First-principles data

Ta2Mo(100) slab (C2/m), t_film = 8.0 Å by HSEsol (remark: doubtful: it includes the strain energy of another functional's geometry) => surface energy σ 3.45 J m⁻²
Hf3Pd2In3(10-10) slab (P-62m), t_film = 6.4 Å by AM05 (remark: doubtful: it includes the strain energy of another functional's geometry) => surface energy σ 1.95 J m⁻²
TiV2Si6 (C222), (001) surface, 6.4 Å film by r²SCAN => surface energy σ 2.14 J m⁻²
BeZnS2(100) slab (Pna2_1), t_film = 6.2 Å by PBEsol => surface energy σ 0.54 J m⁻²